Computed values

Calculations on La2Ni3PdSn4 (#115) with r2SCAN meta-GGA yield a width of hyperbolic range of 0.00 eV and a mean interband ε2 from 800 to 2500 nm of 26.
With r2SCAN meta-GGA, we obtain for Hf2TiAlC (P4/mmm) a resistivity times mean free path along worst axis of 18.8 ×10⁻¹⁶ Ω m².